DFT results

MS0 run on monoclinic ordered In₀.₅Ga₀.₅Y₂Sb₃ (Cm) (remark: doubtful: it includes the strain energy of another functional's geometry) finished: E_form = -0.56 eV atom⁻¹
revPBE0 run on monoclinic ordered Cs₀.₂K₀.₄Rb₀.₄F (C2/m), -1% uniaxial strain along [001] finished: calculated smallest valence-to-conduction band gap at the same k-point = 8.806 eV